DFT results

Pd$_{2}$TeS$_{3}$ in No. 4
functional: DFT (PBE)
remark: doubtful: the cell and its end members may not have kept one structure
energy of mixing from PdTe2 and PdS2 in the Pa-3 structure: 96.36 meV/atom

ZrTi$_{4}$N$_{5}$ (001) surface in No. 71, slab thickness = 7.6 Å
functional: DFT (r2SCAN)
density of states within about 0.2 eV of the Fermi level: 0.512 states/eV per atom